r2SCAN run on Fe3MnAs4 (space group Pm, #6) finished: magnetic moment = 0.13 μB per atom
r2SCAN run on CuIrNbMg (space group F-43m, #216) finished: magnetic moment = 0.04 μB per atom
r²SCAN+U run on VUF6 (space group Fm-3m, #225) finished: magnetic moment = 0.62 μB per atom
r2SCAN run on Rh5FeCr6 (space group Immm, #71) finished: magnetic moment = 0.00 μB per atom
r2SCAN run on Ru5FeNb6 (space group C2/m, #12) finished: magnetic moment = 0.00 μB per atom
r²SCAN+U run on pyrochlore Ni2Hg2SF6 finished: magnetic moment = 0.00 μB per atom
r2SCAN run on Ba2ZnOsO6 (space group Fm-3m) finished: magnetic moment = 0.20 μB per atom
r2SCAN run on SnV6Si (space group Pm-3, #200) finished: magnetic moment = 0.17 μB per atom
r2SCAN run on GaTi2ZrC (space group P4/mmm, #123) finished: magnetic moment = 0.20 μB per atom
r²SCAN+U run on Co3SrCs2F12 (space group C2/m, #12) finished: magnetic moment = 0.17 μB per atom
r2SCAN run on Eu2O2Te (space group I4/mmm) finished: magnetic moment = 2.44 μB per atom
r2SCAN run on Zn10Mn3 (space group Fmm2, #42) finished: magnetic moment = 0.00 μB per atom
r²SCAN+U+rVV10 run on MnMgCs2Br6 (space group R-3m, #166) finished: magnetic moment = 0.00 μB per atom
r2SCAN run on Co3Fe (space group Immm, #71) finished: magnetic moment = 2.15 μB per atom
r2SCAN run on FeTiSi2 (space group Immm, #71) finished: magnetic moment = 0.00 μB per atom
r2SCAN run on Ce4NaN5 (space group C2/m, #12) finished: magnetic moment = 0.19 μB per atom
r2SCAN run on GaAuMn2 (space group P4/mmm, #123) finished: magnetic moment = 0.00 μB per atom
r2SCAN run on VSc3O (space group P4/mmm, #123) finished: magnetic moment = 0.00 μB per atom
r²SCAN+rVV10 run on Y2Gd2CBr5 (space group C2/m, #12) finished: magnetic moment = 0.03 μB per atom
r2SCAN run on Al2ZnFe5 (space group I4/mmm, #139) finished: magnetic moment = 1.52 μB per atom
r²SCAN+U run on RuZnCuO4 (space group Imma, #74) finished: magnetic moment = 0.29 μB per atom
r2SCAN run on EuHF10B2 (space group P2_1/m, #11) finished: magnetic moment = 0.43 μB per atom
r²SCAN+rVV10 run on TcNaRbCl6 (space group P-31c, #163) finished: magnetic moment = 0.00 μB per atom
r2SCAN run on Al2V3 (space group C2/c, #15) finished: magnetic moment = 0.00 μB per atom
r2SCAN run on Pd6Ni5Fe (space group P2/m, #10) finished: magnetic moment = 0.80 μB per atom
r²SCAN+U run on U2ClF6 (space group C2/m) finished: magnetic moment = 0.56 μB per atom
r2SCAN run on PaCe3Sr4N8 (space group R-3m, #166) finished: magnetic moment = 0.06 μB per atom
r²SCAN+U+rVV10 run on Mn2AgRb3Cl9 (space group P-3m1, #164) finished: magnetic moment = 0.60 μB per atom
r²SCAN+U run on Fe2ZnK3F9 (space group C2, #5) finished: magnetic moment = 0.00 μB per atom
r²SCAN+U run on SrLa3Co2Ti2O12 (space group C222) finished: magnetic moment = 0.00 μB per atom
r2SCAN run on Pd3TiSr2As4 (space group P-4m2, #115) finished: magnetic moment = 0.00 μB per atom
r2SCAN run on Ta5VPt2 (space group P-4m2) finished: magnetic moment = 0.13 μB per atom